Crystal  Symmetry  Method  Remark  Excess enthalpy over a mechanical mixture of P6̄2m Zr₃Cu₄Pb₂ and P6̄2m Zr₃Au₄Pb₂ [meV/atom]
Pb₂Au₂Cu₂Zr₃  Amm2  optB88-vdW  doubtful: the cell and its end members may not have kept one structure  3.301
Pb₂Au₃CuZr₃  P6̄2m  SevenNet-l3i5 (machine-learned potential)  doubtful: it relaxed to a cell whose proportions differ from the given one's by over 8%  -23.93
Pb₂AuCu₃Zr₃  P6̄2m  DFT (PBEsol)  doubtful: the cell and its end members may not have kept one structure  -36.63